Calculated properties

RPBE ΔSCF on r²SCAN+rVV10 geometries gives a surface Co atom (bonded to H and 9 Co; level with the adsorbate-free surface's top heavy atom; one of 2 alike) beside the adsorbed product of the step GeH4 → GeH3* + H* on bare (0001)-oriented cobalt surface (coverage 1.19 × 10¹⁴ cm⁻²) (remark: its lab check passed, but had no case like this; its calibration, in a metal, may not carry over; the product may have lower forms; about the mean of a spin-split line) a Co 2p3/2 core-level binding energy (CLBE, Fermi-level reference, aligned to one measured peak) of 778.18 eV.